Computed values

diruthenium trisilicide (Ru2Si3) (space group Pbcn), (100) facet, top layer half a layer of Si, then Si and Ru
functional: r²SCAN
work function: 4.88 eV

β-trisilicon tetranitride, Pt_i defect
functional: r2SCAN with HSE06 band edges
remark: further charges may be stable
zero-phonon line (ZPL) for electron capture at q = +1: 3.89 eV
structural relaxation energy after a defect of charge +1 captures an electron: 1.40 eV
average phonon energy ⟨ħω⟩ for electron trapping at a defect of charge +1: 53 meV
classical barrier for nonradiative electron capture in the +1 charge state: 1.11 eV
peak photon energy emitted if electron capture by the +1 charge state is radiative: 2.49 eV
free-to-bound emission linewidth at 300 K (electron capture in charge state +1): 0.73 eV

tetragonal barium titanium oxide, La_Ti defect
functional: DD-RSH-CAM
remark: further charges may be stable; By its imaginary polar vibration the perfect crystal would distort at 0 K, and these numbers are for the undistorted form
free-to-bound emission linewidth at 300 K (electron capture in charge state 0): 0.72 eV

CdBeTe2 (space group I-42d), interstitial Be, in the growth that favours it most
functional: r2SCAN+rVV10 with HSE06 band edges
remark: further charges may be stable
formation energy at the VBM for charge state -4: 13.79 eV

Ba2CrNbO6 (space group P63/mmc), (10-10) surface, ending in half a plane of O over Ba3Nb2O2, from the bulk band edges
functional: r2SCAN+U
electron affinity χ: 3.06 eV

BaHfSi3O9 (space group P-6c2), K_Ba defect, in the growth limit that most favours this defect
functional: r2SCAN with HSE06 band edges
remark: further charges may be stable
midgap formation energy: -0.19 eV

K2Pt(OH)6 (space group P-3)
functional: HSE06
theoretical monolayer bandgap E_g: 5.04 eV

ZrIn3 (space group I4/mmm), (112) surface, ending in ZrIn3 over ZrIn3
functional: r²SCAN
surface energy γ: 1.03 J m-2

15R-carborundum, V_C defect, Wyckoff site 3a, x = 0, y = 0, z = 0.32
functional: HSE06
trap level E_t − E_v (2+/1+): 1.64 eV
trap depth E_c − E_t (2+/1+): 1.21 eV
trap depth E_c − E_t (1+/0): 1.12 eV
trap level E_t − E_v (0/1−): 2.84 eV
trap depth E_c − E_t (0/1−): 0.01 eV

LiC2O2 (space group C2/m), Cl_O defect, 4h position, fractional coordinates 0, 0.26, 0.5
functional: DD-RSH-CAM
remark: further charges may be stable
trap level E_t − E_v (1+/0): 2.88 eV
trap depth E_c − E_t (1+/0): 2.68 eV
trap level E_t − E_v (0/1−): 4.29 eV
trap depth E_c − E_t (0/1−): 1.26 eV

Ti2TlC (space group P63/mmc), (0001) surface, ending in half a plane of Tl over Ti
functional: r²SCAN
outward displacement of the outermost Tl atoms relative to the slab centre: 0.02 angstrom

α-quartz germanium oxide (space group P3121), Al_Ge defect
functional: r2SCAN with HSE06 band edges
number of singly occupied orbitals in the +1 charge state: 0.00
number of singly occupied orbitals in the 0 charge state: 1
number of singly occupied orbitals in the -1 charge state: 0.00

ZrGeSi (Si fraction 0.25) (space group Pnma), statistically disordered mixed crystal
functional: r²SCAN
mixing energy per atom (ΔE_mix): 4.4 meV per atom
enthalpic interaction parameter: 0.047 eV per shared site
D_calc: 6.85 g cm⁻³
V/V_Vegard − 1: -0.1 %

NiC2O4 (space group P21/c)
functional: r2SCAN+U
average volume per atom: 9.8 Å^3/atom

TaIr (space group Pmma), (101) surface, ending in Ir over Ta
functional: r²SCAN
scalar surface stress ½ Tr f (positive if tensile): 1.7 N/m

disodium diselenide (Na2Se2) (space group P63/mmc), V_Na⁰ defect, 2c site (1/3, 2/3, 0.25), Na-rich conditions
functional: r2SCAN+rVV10
E_f (unrelaxed): 2.79 eV